BaMg2Sb2 (P-3m1); WC; computed lowest direct bandgap: 1.379 eV